We ran r2SCAN+rVV10 on the reaction Si-O + HF → Si-F + H-O of one molecule with one Si-O bond in amorphous SiO2 with one OH group to six Si (modelled as Si36O75H6) (at one 1.62 Å bond picked as typical, with the attacked Si bonded to 4 O, and the leaving O to 2 Si at an angle of 131° to the bond) (remark: barely checked against measurements; the glass is a bond-switching model; probably about 0.2 eV too low, to judge by coupled cluster on molecules; the attacked bond doesn't fully break) and found that its transition-state energy (relative to the free gas and the empty glass) is 0.89 eV and its activation barrier (from the molecule's lowest state beside the bond) is 0.72 eV. When ZrCp(NMe2)3 adsorbed on 4H-SiC(0001), with one OH on each top Si atom (not dissociated, surface concentration 1.02E14 cm-2) is calculated with r2SCAN+rVV10 (remark: an idealized termination), the net Bader charge on the adsorbate is 0.04 e and the vacuum level shift on adsorption is -0.15 eV. When the reaction H* + H* → H2(g) (recombinative desorption) at neighbouring atoms of two dimers in one row (Ge-H and Ge-H) on H-covered Ge(001)-2×1, strained by −3.0% in its plane (2.41 nm² cell) is calculated with r2SCAN+rVV10 (remark: this method missed its lab check on barriers), the activation barrier is 1.66 eV, the reverse barrier (from the adsorbed products) is 0.01 eV and the overall barrier (largest rise from any state to a later one, desorption included) is 1.66 eV. We ran ωB97X-D3(BJ) on gaseous In(OMe)3⁻ (doublet, anion of: trimethoxoindium) and found that its Hirshfeld charge on the In atom is 0.38 e, its Hirshfeld charge on each methoxo ligand is -0.46 e, its Hirshfeld spin population on the In atom is 0.73 and its Hirshfeld spin population on each methoxo ligand is 0.1. When C at an interstitial site in alpha-gallium oxide is calculated with G₀W₀@r2SCAN + r2SCAN relaxation energies (remark: a lower state may be missing; a charge may not be stable; the host's gap may be too narrow; not converged with the cell's size; not checked against measurements), the transition level above valence band (-1/-2) is 4.80 eV. When the gas-phase reaction Al(CH3CH(CH2)CH3)2I → Al(CH3CH(CH2)CH3)(CH3CHCH2)I + CH3 is calculated with a collision-limit estimate on CCSD(T)//PBE0-D3(BJ) with Lindemann falloff (remark: not checked against measurements), the log10 of an upper bound on the rate constant in s⁻¹ (300 °C, in 100 Pa of N2) is -10.2. We ran HSE06 hybrid DFT on Se on O's site in wurtzite ZnO (P63mc) (with the pure elements as reservoirs) (remark: not checked against measurements) and found that its formation energy with Fermi level in mid gap is 2.89 eV, its most stable charge with Fermi level in mid gap is 0.00 e, its formation energy with Fermi level at valence band top (charge +2) is 2.25 eV and its formation energy with Fermi level at valence band top (charge 0) is 2.89 eV. We ran HSE06//r2SCAN+rVV10 on the reaction OH(surface) + 1/2 Br2(g) → Br(surface) + 1/2 O2(g) + 1/2 H2(g) on bromine-modified amorphous HfO2 in which 3.3 out of 6.7 OH per nm² have been substituted by Br (1.20 nm² surface cell) (remark: not checked against measurements; a rebuilt layer, which a real surface needn't reach; one patch of a glass that a learned potential made) and found that its mean reaction energy (from zero up to this coverage) is 1.65 eV. We ran rev-vdW-DF2 on CH3CH2CH3 on Al-terminated Al3Ti(110) (remark: this method missed its lab check on binding energies) and found that its harmonic free energy of adsorption at 10 Pa (200 °C) is 0.78 eV, its harmonic free energy of adsorption at 10 Pa (300 °C) is 0.99 eV and its harmonic free energy of adsorption at 10 Pa (400 °C) is 1.19 eV. We ran HSE06 hybrid DFT on the H-Si pair (H_i–Si_N) in β-silicon nitride (lowest-energy configuration for each charge state) (remark: not checked against measurements) and found that its lowest principal value of the elastic dipole (positive if it expands the crystal) (charge 0) is 12.8 eV, its middle principal value of the elastic dipole (positive if it expands the crystal) (charge 0) is 27.9 eV and its highest principal value of the elastic dipole (positive if it expands the crystal) (charge 0) is 32.8 eV. We ran LAK on r2SCAN geometries on an O atom (bonded to 2 In and 2 Zn at 1.98 to 2.49 Å) in a-InZnO (In:Zn = 1:2) (pristine, quenched model 2) (remark: such values missed their lab check; a learned potential made the glass) and found that its quadrupole coupling C_Q of ¹⁷O is -2.43 MHz. We ran r2SCAN+rVV10 on a (100) slab in vacuum with 9 cation layers cleaved from bulk rock-salt MgO (space group Fm-3m) (clean surface) (remark: not checked against measurements) and found that its mean cation Bader charge in cation layer 1 (counted from the surface, mean of both faces) is 1.68 e, its mean cation Bader charge in cation layer 2 (counted from the surface, mean of both faces) is 1.67 e, its mean cation Bader charge in cation layer 3 (counted from the surface, mean of both faces) is 1.67 e, its mean cation Bader charge in cation layer 4 (counted from the surface, mean of both faces) is 1.67 e and its mean cation Bader charge in cation layer 5 (counted from the surface, mean of both faces) is 1.67 e. When NH* + O* → OH* + N* on an Al/Ni-terminated NiAl(110) slab is calculated with rev-vdW-DF2 (remark: this method missed its lab check), the activation barrier from the separately adsorbed reactants is 1.64 eV. When Rh(CH2CHCH2)3* → Rh(CH2CHCH2)2* + CH2CHCH2* on Rh(111) precovered with 10.2 O atoms/nm² (surface cell area 1.57 nm²) is calculated with harmonic transition-state theory on optB88-vdW//rev-vdW-DF2 (remark: the same calculation in rev-vdW-DF2 missed its lab check on clean surfaces' barriers; the path may rise further; only an estimate, as no saddle converged; may be too fast, as any rise to the separated fragments isn't counted), the log10 of the forward rate constant in s⁻¹ (200 °C) is 11.3, the log10 of the forward rate constant in s⁻¹ (300 °C) is 11.5 and the log10 of the forward rate constant in s⁻¹ (400 °C) is 11.6. We ran ωB97M-V/C-PCM//B3LYP-D4 on neutral Ga–As bond hydrolysis in GaCl2(H2O)–AsH2 (GaAs cluster model) in water (hydrolysis in pure H₂O, 3 explicit waters in addition to the reactants) (remark: this method missed its lab check; the metal has fewer neighbors than in many solids, so may react far more easily than its film; the metal may hold too few waters; ωB97M-V's barriers on metals are below measured ones) and found that its Gibbs energy barrier at 25 °C (largest rise from the reactants or any minimum reached first) is 78.1 kJ/mol and its log10 of the Eyring rate per bond in s⁻¹ (25 °C, in pure water) is -0.9. We ran r2SCAN meta-GGA on an O atom (bonded to 1 Ga and 3 Zn; 3.16 Å from the defect) at an O vacancy (charge +2; the missing O was bonded to 1 In, 1 Ga and 1 Zn; nearest metals Zn at 2.4 Å, In at 2.5 Å, Ga at 2.8 Å, Zn at 3.1 Å and Zn at 3.3 Å) in amorphous In-Ga-Zn oxide (In:Ga:Zn = 1:3:2) (remark: such values missed their lab check; a learned potential made the glass) and found that its quadrupole coupling C_Q of ¹⁷O is 2.76 MHz and its field-gradient asymmetry η is 0.55. We ran PBE0-D3(BJ) on the gas-phase reaction AlCl3 → AlCl2 + Cl and found that its Al-Cl distance to the leaving ligand in the reactant is 2.068 Å, its total Wiberg-Mayer bond order to the leaving ligand is 0.96, its relaxed force constant of the bond that breaks is 283 N/m, its Bader charge on the leaving ligand in the reactant is -0.80 e and its electronic dissociation energy to unrelaxed fragments is 475 kJ/mol. We ran r2SCAN meta-GGA on a Ga atom (bonded to 4 O; 3.69 Å from the defect) at interstitial H (charge -1; as H on metal; nearest metals Ga at 1.6 Å, Zn at 1.7 Å, In at 3.3 Å, Ga at 3.4 Å and In at 3.4 Å) in InGaZnO4 (amorphous, low density, 5.24 g/cm³) (remark: not checked against measurements; a learned potential made the glass; usually not the lowest form at this charge; without the cell's charged background, about 0.2 eV higher per unit of positive charge; with the core hole its sign may differ) and found that its initial-state Ga 1s binding-energy shift (relative to its element's mean in the defect-free film) is 0.07 eV and its initial-state Ga 1s binding-energy shift (relative to the same atom without the defect) is -0.04 eV. When substitutional P at the Ni site 3.3 Å below the Ni/Si-terminated NiSi(010) surface (axis convention b < a < c) is calculated with r2SCAN+rVV10 on rescaled rev-vdW-DF2 geometries (remark: the same calculation in rev-vdW-DF2 missed its lab check on pure metals), the substitution energy (P taken from gaseous PH3 minus 3/2 H2, Ni returned to ferromagnetic solid Ni) is 2.83 eV and the segregation energy (from the like site 5.0 Å deep, negative if this site is favored) is -0.19 eV. When gaseous TiF4(NHMe2) is calculated with PBE0-D3(BJ), the Ti-F distance (centre to ligand) is 1.769 Å, the Ti-N distance (centre to ligand) is 2.294 Å, the intrinsic atomic orbital charge on the central Ti is 1.76 e and the Bader charge on the central Ti is 2.48 e. When a 4-layer stack of MoS2 in AbA CaC AcA CaC stacking (sites lettered from the bottom, anions in capitals) is calculated with optB86b-vdW (remark: not checked against measurements), the spacing between the facing atomic planes of layers 1 and 2 (from the bottom) is 3.043 Å, the spacing between the facing atomic planes of layers 2 and 3 (from the bottom) is 3.058 Å and the spacing between the facing atomic planes of layers 3 and 4 (from the bottom) is 3.059 Å. We ran DFT (PBEsol) on a (001)-oriented anatase TiO2/SnO2 superlattice (1/1 cation monolayers per period, unstressed, I-4m2 phase, axes as in the undistorted anatase cell, a ≤ b) (remark: the same calculation in PBEsol on the r2SCAN+rVV10 structure missed its lab check) and found that its optical permittivity along a is 5.47, its optical permittivity along b is 5.47 and its optical permittivity along c is 5.12. We ran r2SCAN+rVV10 on w-AlN:B with B at 8.33% of cation sites (0% biaxially strained (0001) film, disorder represented by a single Al44B4N48 SQS, concerted polarization flip through the flat-layered hexagonal structure) and found that its volume per cation site (at the transition state) is 18.54 Å³, its c/a ratio (at the transition state) is 1.492 and its calculated band gap (at the transition state) is 4.2 eV. When SiHCH3* → CH3* + SiH* on Si-terminated C54-TiSi2(111) is calculated with harmonic transition-state theory on r2SCAN+rVV10//rev-vdW-DF2 (remark: the same calculation in rev-vdW-DF2 missed its lab check on barriers), the log10 of the forward rate constant in s⁻¹ (200 °C) is -3.9, the log10 of the forward rate constant in s⁻¹ (300 °C) is -1.2, the log10 of the forward rate constant in s⁻¹ (400 °C) is 0.7 and the log10 of the backward rate constant in s⁻¹ (300 °C, per site at unit coverages) is 2.8. We ran DD-RSH-CAM on a Hf dopant on a Ga site in ordered Ga0.125Al0.875N (Cm) (chemically ordered alloy) (remark: a lower state may be missing; a charge may not be stable; a further charge may be stable; this method missed its lab check) and found that its lowest stable charge is -1 e. We ran r2SCAN ΔSCF on r2SCAN+rVV10 geometries on an O atom (in C6H5CoO; bonded to C) of the adsorbed product of the step CoCp(CO)2 → Co(C5H5)(CO)* + CO* on bare Ir(111) (coverage 0.98 per nm²) (remark: its lab check passed, but had no case like this; the product may have lower forms) and found that its core-level O 1s binding energy (from the Fermi level, calibrated to one measured line) is 530.95 eV. We ran PBE0-D3(BJ) on r2SCAN+rVV10 geometries on one Xe atom in a-SiCN:H with 39 at.% H (modeled as Si36N22C28H54) (bottleneck of one cell, d(center–nearest atom) = 0.98 Å in the unperturbed host, guest–host d_min = 2.59 Å for Xe···H) (remark: not checked against measurements; the glass is a bond-switching model) and found that its barrier to permeation (highest point of the easiest path through the glass, relative to the free gas) is 1.25 eV and its barrier to diffusion (highest point of the easiest path through the glass, relative to the lowest site) is 1.40 eV. We ran harmonic transition-state theory on optB88-vdW//rev-vdW-DF2 on the reaction Mo(N(CH3)2)4* → Mo(N(CH3)2)3* + N(CH3)2* on Mo(110) precovered with 11.4 O per nm² (surface cell area 1.75 nm²) (remark: the same calculation in rev-vdW-DF2 missed its lab check on clean surfaces' barriers; the layer has a lower arrangement that the search missed; the saddle has no imaginary mode on a rigid slab; the layer rearranges into a higher form than its reference, and a lower one may exist; getting through the layer probably has a higher barrier; may be too fast, as any rise to the separated fragments isn't counted) and found that its log10 of the reaction probability per collision from the gas (300 °C, if the layer doesn't block it) is 0.0. We ran r2SCAN-D4//ωB97X-D3(BJ) on the gas-phase dissociative electron attachment e⁻ + Sc(SiMe3)Cl2 → Sc(SiMe3)Cl + Cl⁻ (remark: not checked against measurements) and found that its thermochemical threshold energy at 0 K is 1.71 eV. When the gas-phase ion-pair dissociation e⁻ + ZrF2(OH) → ZrF(OH)⁺ + F⁻ + e⁻ is calculated with B2GP-PLYP-D3(BJ)//ωB97X-D3(BJ) (remark: not checked against measurements), the thermochemical threshold energy at 0 K is 10.26 eV. We ran optB88-vdW//r2SCAN+rVV10 on the reaction O-H* + Ru(tmm)(CO)3 → O-Ru(CO)3(tmm·H)* (Ru(tmm)(CO)3 = tricarbonyl(trimethylenemethane)ruthenium) at a full inhibitor layer of butylphosphonic acid (bound by BuPO3H2 + OH* → PC4H10O3* + H2O; 5.4 per nm²), less one molecule per cell, on amorphous Al2O3 surface with an OH density of 7.2 nm⁻² (1.11 nm² supercell) (remark: not checked against measurements; from a constrained structure, not a true saddle; one patch of a glass that a learned potential made; the reference layer relaxed to a lower form; the slab has a lower form) and found that its transition-state energy (relative to the separated reactants) is 6.92 eV, its activation barrier (from the adsorbed state) is 7.72 eV and its shift of the transition-state energy by the inhibitor (inhibited less uninhibited surface, each at its best site) is 6.53 eV. We ran LAK on r2SCAN geometries on an O atom (bonded to 2 In and 1 Zn at 1.96 to 2.07 Å) in amorphous In-Ga-Zn oxide (In:Ga:Zn = 4:1:1) (defect-free, quenched sample 2) (remark: such values missed their lab check; a learned potential made the glass) and found that its quadrupole coupling C_Q of ¹⁷O is 5.02 MHz.